## Si3Ge (P-4m2) with Pb on 6.25% of the Ge sites (7.5×10²⁰ cm⁻³), ordered alloy, periodic array of neutral dopants, at the undoped r2SCAN lattice, no spin-orbit coupling
TASK on r2SCAN geometries results
remark: not checked against measurements
E_C at 0.33 of ΓZ minus E_CBM (undoped host): 0.254 eV
change on doping of the conduction-band valley energy at 0.33 from Γ to Z relative to E_C: 0.051 eV

## heavily Bi-doped Si3Ge (P-4m2) with 1.04% substitution on the Si sublattice (3.8×10²⁰ cm⁻³), ordered alloy, periodic array of neutral dopants, site beside 2 Si and 2 Ge, at the undoped r2SCAN lattice, site symmetry mm2, no spin-orbit coupling
r2SCAN meta-GGA results
remark: not checked against measurements; another form is close in energy, and other methods may prefer it
E_C at 0.33 of ΓZ minus E_CBM (undoped host): 0.189 eV
change on doping of the conduction-band valley energy at 0.33 from Γ to Z relative to E_C: -0.015 eV